{"compound": "amorphous oxide of In and Zn in the atomic ratio 1:2", "system": "Zn atom (bonded to 4 O; 2.80 Å from the defect) at an O vacancy (charge +2; the missing O was bonded to 2 In and 2 Zn; nearest metals Zn at 2.1 Å, Zn at 2.3 Å, In at 2.4 Å, In at 2.4 Å and Zn at 2.8 Å)", "method": "HSE06 on r2SCAN geometries", "remark": "such values missed their lab check; a learned potential made the glass; includes a lasting rearrangement of the glass", "electric quadrupole interaction constant C_Q(⁶⁷Zn) [MHz]": 34.3}
{"compound": "reactant complex of the gas-phase abstraction Ir(Me-amd)(CO)2 + OH → Ir(CH3NC(CH3)NCH2)(CO)2 + H2O", "system": "doublet; Me-amd: N,N'-dimethylacetamidinate", "method": "ωB97M-V//ωB97X-D3(BJ)", "remark": "not checked against measurements", "H_rel (298 K, separated reactants as zero) [kJ/mol]": -124.0}
{"compound": "reaction Ru(acac)3* → Ru(CH3C(O)CC(CH3)O)(acac)2* + H* on Al-terminated RuAl(100) precovered with 2.5 CH3 per nm²", "system": "1.61 nm² cell, acac: acetylacetonate", "method": "RPBE//rev-vdW-DF2", "activation energy from the adsorbed reactant [eV]": 2.61, "ΔE_TS relative to the clean surface (gas-phase reference for both) [eV]": -0.19}
{"compound": "hexagonal GaN", "system": "substitutional lithium impurity at the gallium site next to a substitutional zinc impurity at the gallium site, total magnetic moment 2 μB for q = +1 and 1 μB for q = 0", "method": "HSE06", "transition level ε(+1/0) measured from the VBM [eV]": 0.59, "transition level ε(+1/0) measured down from the CBM [eV]": 2.62}
{"compound": "clean Si(001)-2×1 with a top layer of P", "system": "neutral Sb atom on Si's site, 2.36 nm² supercell", "method": "HSE06-D3(BJ)//r2SCAN+rVV10", "remark": "a carrier lies partly on the slab's underside; includes a rearrangement of the surface; its electronic state is in doubt; its k-points omit Γ, so the gap may be too wide", "calculated gap of the thin slab with its surface states (with Sb in the third atomic layer (under a dimer row)) [eV]": 0.14, "highest occupied level of the slab (with Sb in the third atomic layer (under a dimer row), relative to vacuum) [eV]": -4.63, "lowest unoccupied level of the slab (with Sb in the third atomic layer (under a dimer row), relative to vacuum) [eV]": -4.49}
{"compound": "amorphous GeSe2", "system": "reaction Ge-Se + NH3 → Ge-NH2 + H-Se of one molecule with one Ge-Se bond, at one 2.37 Å bond picked for a low transition state, with the attacked Ge bonded to 4 Se, and the leaving Se to 2 Ge at an angle of 101° to the bond, before the molecule comes", "method": "r2SCAN+rVV10", "remark": "a learned potential made the glass", "attacked-Ge Bader charge [e]": 0.97, "partial charge (Bader) on the leaving Se [e]": -0.48}
{"compound": "HfZrO4", "space_group": "Pc", "system": "vacancy of O next to a vacancy of Zr, on the O site with 1 Hf + 2 Zr neighbours at a mean 2.11 Å, net spin 1 μB at charge -1 and 0 μB at charge -2", "method": "DD-r2SCAN + one-dimensional multiphonon theory with HSE06 coupling", "remark": "one charge is never the lowest (negative U); the carrier changes its orbital on the way; the host also self-traps holes; from an extrapolated curve; near or past the s-wave limit, so it only shows fast capture; such values missed their lab check badly, and real capture can be far faster", "direct non-radiative multiphonon capture cross-section for holes at 300 K, defect initially in charge state -2 [cm²]": 7.5e-14}
{"compound": "low quartz (SiO₂)", "system": "substitutional sulfur impurity at the oxygen site next to an oxygen vacancy, charge -1, spin 1/2, about C1 symmetry, nucleus: O with 2 Si at 1.60 to 1.69 Å, 1.69 Å from the atom with the most spin", "method": "r2SCAN on HSE06 geometries", "remark": "a lower, rearranged state exists", "electric quadrupole interaction constant eQV_zz/h of O-17 [MHz]": -3.79, "Voronoi spin population of the atom [electrons]": 0.089}